| Compound | Space group | System | Theory | Remark | Result | experiment |
|---|---|---|---|---|---|---|
| HgMgSeTe | P3m1 | point defect O_i×, 36-atom supercell | DFT (PBEsol) | doubtful | net spin magnetic moment per cell 0.246 Bohr magnetons; maximum local spin moment 0.080 Bohr magnetons | - |
| Sn4S7Se | R3m | As substituting for S (site 2 of 3), 14.3% As | DFT (PBE) | - | length of lattice vector a 7.457 Å; lattice parameter c 18.70 Å; mean dopant-site bond length (CN = 3) 2.744 Å; volume change per atom 0.762 % | - |
| In7AlN8 | Pm | Y substituting for In (site 2 of 7), 1 in 14 | DFT (PBE) | - | length of lattice vector a 6.132 Å; unit-cell edge length b 3.533 Å; lattice parameter c 11.43 Å; mean dopant-site bond length (CN = 4) 2.225 Å; volume change per atom 0.896 % | - |
| TiO2(B) | - | (100) slab, 11.6 Å thick film | vdW-DF-cx | doubtful: a label or description may not fit the structure that was computed | conduction band minimum below the vacuum level 4.16 eV | TiO2 (rutile, P42/mnm): electron affinity = 4 eV (single crystal, derived from Au barrier height, assuming effective mass 9 m0, Au Schottky barrier) |
| ZrLi2N2 | P-3m1 | point defect V_Zr×, 45-atom supercell | DFT (PBEsol) | doubtful: the moment doesn't fit the electron count, so bands are partly filled on this k-mesh | computed maximum bandgap in the neighbourhood of the Fermi energy 1.815 eV; computed E_LUMO − E_HOMO 0.000 eV | - |
| Al6NiCoRu4 | Cmmm | (010) slab, 12.4 Å thick film | r2SCAN meta-GGA | - | DOS near EF (about ±0.2 eV) 0.514 states/eV per atom; spin polarization ratio near the Fermi energy -14.23 %; maximum local spin moment 0.932 Bohr magnetons | - |
| FeB-type MnB | Pnma | (001) slab, 6.1 Å thick film | DFT (PBEsol) | - | surface energy σ 3.70 J/m^2 | - |
| Ba2S3 | I4_1md | (110) slab, 8.3 Å thick film | HSE06 hybrid DFT | - | ionization potential 5.02 eV | - |
| α-Si3N4 | P31c | point defect C_N (site 1 of 4), substituted fraction x = 1/16 | DFT (PBEsol) | - | net spin magnetic moment per cell 1 Bohr magnetons; maximum local spin moment 0.351 Bohr magnetons | - |
| Ni6Pd3Co2Mn | Pm | - | DFT (PBEsol) | - | D_calc 9.928 g/cm^3; average distance from each atom to its closest neighbor 2.472 Å; length of lattice vector a 5.118 Å; unit-cell edge length b 3.601 Å; lattice parameter c 8.075 Å; lattice angle β of the conventional cell 108.4 degrees | - |
| WMoSe3Te | Pmc21 | sheet, 2 layers | DFT (PBE) | doubtful | ionization potential 5.26 eV | - |
| Mg2SeTe | Pmn2_1 | - | rSCAN | - | atomic volume 29.7 Å3/atom | - |